Computed values

## LaRuGe3 (space group I4mm), (101) surface, ending in La over Ge and, on the other side, ending in Ge over Ge and Ru
DFT (r2SCAN) results
γ_avg: 1.29 J m⁻²
half the trace of the mean surface stress tensor (tensile positive): 1.4 N/m

## La10Se19 (space group P4_2/n), H(i) defect, at the allowed chemical potentials that minimize its formation energy
r²SCAN+rVV10 with HSE06 band edges results
ΔEf(q = +1) with the Fermi energy at the VBM: 0.77 eV
ΔEf(q = -1) with the Fermi energy at the VBM: 2.28 eV

## Bi2O2(SeO4) (space group Ccce), Bi(i) defect
r²SCAN with HSE06 band edges results
zero-phonon line for hole capture in charge state +1: 2.39 eV
dFC (hole capture, initial charge state +1): 0.71 eV
⟨ħω⟩ (h⁺ capture, initial q = +1): 39 meV
classical activation barrier to radiationless hole capture at a centre of charge +1: 0.99 eV
peak photon energy emitted if hole capture by the +1 charge state is radiative: 1.68 eV
emission FWHM at 300 K for hole capture in charge state +1: 0.49 eV

## BaMnP2O7 (space group P21/c), (001) surface, ending in O over Ba
r²SCAN+U results
surface energy σ: 0.80 J m⁻²

## MoP2 (space group Cmc2_1), (010) facet, P termination above Mo
DFT (r2SCAN) results
direction-averaged surface stress (tensile positive): 1.5 N/m

## GaAlO3 (space group Pna2_1), Si(Al) defect, Wyckoff position 4a (0.18, 0.47, 0.2)
DD-RSH-CAM results
remark: further charges may be stable
(+/−) thermodynamic transition level above the valence band edge: 6.73 eV
(+/−) thermodynamic transition level below the conduction band edge: 0.27 eV

## chalcopyrite BeGeP2, H(i) defect, at the allowed chemical potentials that minimize its formation energy
r²SCAN with HSE06 band edges results
ΔEf(q = +1) with the Fermi energy at the VBM: 1.12 eV
ΔEf(q = 0) with the Fermi energy at the VBM: 2.55 eV
ΔEf(q = -1) with the Fermi energy at the VBM: 3.67 eV

## Mg2CdZnO4 (space group I-42m), Zn vacancy
r²SCAN with HSE06 band edges results
remark: further charges may be stable
unpaired electron number in the q = -1 state: 1
unpaired electron number in the q = -2 state: 0.00

## BaMgTe2 (space group Pnma), K(Ba) defect, at the allowed chemical potentials that minimize its formation energy
r²SCAN+rVV10 with HSE06 band edges results
remark: further charges may be stable
energy of defect formation with the Fermi level at the gap centre: -0.33 eV

## Ba3Mo2O2(PO4)4 (space group P-1), (010) facet, O termination above O and Ba2O2
r²SCAN+U results
change in distance of the outermost O atoms from the slab midplane on relaxation: -0.06 Å

## MoxNb1−xSe2 (x = 0.5) (space group R3m), disordered solid solution
r²SCAN+rVV10 results
mean absolute spin magnetic moment within Mo atomic spheres: 0.09 μB
mean absolute spin magnetic moment within Nb atomic spheres: 0.06 μB

## Sr3CaIrO6 (space group R-3c), (10-11) facet, O termination above SrCa, from the bulk band edges
DFT (r2SCAN) results
electron affinity (EA): 2.37 eV